Simulation summary

[r2SCAN-L] Pd3PtIn4 (space group Im-3m): volume = 17.9 Å³/atom
[PBEsol] Nb6Al7 (space group R-3m): volume = 16.0 Å³/atom